TaFeP [Pnma] | Eliashberg theory (on r2SCAN's linear response, with PBEsol's spin-orbit correction) | Sommerfeld coefficient γ in r2SCAN, with any correction for spin-orbit coupling 1.89 mJ/(mol K²) | superconducting temperature by anisotropic Eliashberg theory in r2SCAN, with any correction for spin-orbit coupling 0.0 K | electron-phonon coupling λ 0.15 | superconducting temperature by isotropic Eliashberg theory 0.0 K | product of λ and the phonons' mean square energy in r2SCAN, with any correction for spin-orbit coupling 144 meV² | logarithmic mean energy of the phonons that couple in r2SCAN, with any correction for spin-orbit coupling 25.2 meV
orthorhombic BaSm₂O₄ [Pnma, orthorhombic] | DD-r2SCANH (remark: 4f levels left out) | calculated band gap 5.62 eV
orthorhombic Sr₂Cu₅Al₅ [Cmmm, orthorhombic] | r2SCAN | formation energy -0.27 eV per atom
orthorhombic Sc₃AlO₆ [Cmc2₁, orthorhombic], temperature: 300 | HSE06 | lattice thermal conductivity in its best direction at 300 K by the Boltzmann equation in HSE06 4.82 W/(m K) | mean lattice thermal conductivity with one isotope of each element at 300 K by the Boltzmann equation in HSE06 3.64 W/(m K) | share of the heat-carrying phonons' scattering that is by four-phonon collisions at 300 K by the Boltzmann equation in HSE06 8.8 % | free path beyond which half of the heat is carried at 300 K by the Boltzmann equation in HSE06 11.3 nm | lattice thermal conductivity along a at 300 K by the Boltzmann equation in HSE06 3.77 W/(m K) | lattice thermal conductivity along b at 300 K by the Boltzmann equation in HSE06 2.34 W/(m K)